Calculated properties

| formula | space group | case | functional | remark | result |
|---|---|---|---|---|---|
| Mg30NiCrO32 | P4/mmm | - | Boltzmann equation in r2SCAN+U | without scattering by spins | ratio of maximum to minimum directional lattice thermal conductivity at 300 K from the Boltzmann transport equation with r2SCAN+U 1.06; r2SCAN+U BTE phonon thermal conductivity κph in the direction of poorest heat conduction at 300 K 22.21 W m⁻¹ K⁻¹; κl,avg at T = 300 K from r²SCAN+U 23.1 W m⁻¹ K⁻¹ |
| LiLa2Ge6 | Amm2 | - | r²SCAN | - | calculated band-gap energy 0.00 eV |
| Fe3Ge | Pm-3m | - | r²SCAN | - | E_f -0.07 eV atom⁻¹ |
| Cs2AuPO4 | C2/m | gap: HSE06, wavelength: 589, thickness: 500 | r²SCAN | - | calculated Kane energy EP of the lowest direct interband transition 1.38 eV |
| Cu2GeO3 | C2/m | - | HSE06 | - | calculated direct band gap 2.47 eV; density 5.54 g/cc; energy above the lowest-energy combination of other phases 86 meV per atom |
| Cs5KTi2O7 | P21 | temperature: 300 | Boltzmann equation in PET-MAD, on a structure that the potential relaxed and DFT didn't | - | fractional contribution of the wave-like channel to κph at T = 300 K from the BTE using a machine-learning potential (MLP) 51.44 %; Γ_4ph/Γ_total of heat-carrying modes (300 K, BTE, ML potential) 17.7 %; cutoff MFP giving half of the total lattice thermal conductivity at 300 K by the BTE with a machine-learned force field 5.6 nm; κL along a at 300 K (MLIP, BTE) 0.47 W m⁻¹ K⁻¹; lattice thermal conductivity along the b axis at 300 K from the Boltzmann transport equation with a machine-learning potential 0.50 W m⁻¹ K⁻¹; lattice thermal conductivity along [001] at 300 K obtained by solving the BTE with MLIP force constants 0.42 W m⁻¹ K⁻¹ |
| GeTe2 | P21/c | temperature: 300 | Boltzmann equation in PET-MAD, on a structure that the potential relaxed and DFT didn't | - | fractional contribution of the wave-like channel to κph at T = 300 K from the BTE using a machine-learning potential (MLP) 21.68 %; Γ_4ph/Γ_total of heat-carrying modes (300 K, BTE, ML potential) 10.9 %; cutoff MFP giving half of the total lattice thermal conductivity at 300 K by the BTE with a machine-learned force field 13.2 nm; κL along a at 300 K (MLIP, BTE) 0.56 W m⁻¹ K⁻¹; lattice thermal conductivity along the b axis at 300 K from the Boltzmann transport equation with a machine-learning potential 0.32 W m⁻¹ K⁻¹; lattice thermal conductivity along [001] at 300 K obtained by solving the BTE with MLIP force constants 0.50 W m⁻¹ K⁻¹ |
| ZnInGaAsPS | Cm | - | r²SCAN | - | E_f -0.55 eV atom⁻¹ |